vacancy of P in free-standing monolayer phosphorene; rev-vdW-DF2; most stable charge with Fermi level in mid gap: 0.00 e
S adatom on free-standing monolayer SnS (puckered); r²SCAN+rVV10; most stable charge with Fermi level in mid gap: 0.00 e
F on S's site in free-standing monolayer 1T-SnS2; rev-vdW-DF2; most stable charge with Fermi level in mid gap: 1 e
In_Ga in free-standing monolayer GaSe; dielectric-dependent range-separated hybrid r²SCAN (remark: a charge is only barely stable); most stable charge with Fermi level in mid gap: 0.00 e; highest stable charge: 0.00 e; lowest stable charge: -1 e
C_S/V_S complex (vacancy on the opposite side of the layer) in free-standing monolayer 2H-WS2; dielectric-dependent range-separated hybrid r²SCAN; most stable charge with Fermi level in mid gap: 0.00 e; highest stable charge: 1 e; lowest stable charge: -1 e
S_O in free-standing monolayer SnO; r²SCAN+rVV10 (remark: a further charge may be stable); most stable charge with Fermi level in mid gap: 0.00 e
C on Se's site in free-standing monolayer 1T-HfSe2; HSE06 (remark: a charge is only barely stable); most stable charge with Fermi level in mid gap: -2 e; highest stable charge: 2 e; lowest stable charge: -2 e
an adatom of W on free-standing monolayer 2H-MoS2; rev-vdW-DF2; most stable charge with Fermi level in mid gap: 0.00 e